Within rev-vdW-DF2, Rh(CH2CHCH) adsorbed on Al/Rh-terminated RhAl(110) is found to have a shortest adsorbate-to-substrate Rh–Al bond distance of 2.37 Å, a shortest bond from adsorbate Rh to surface Rh of 2.74 Å, a shortest adsorbate-to-substrate C–Rh bond distance of 2.11 Å, a r(Rh–C) within the adsorbate of 2.00 Å, a longest C-H bond length in the adsorbate of 1.11 Å and a max. C-C bond length (adsorbate) of 1.46 Å.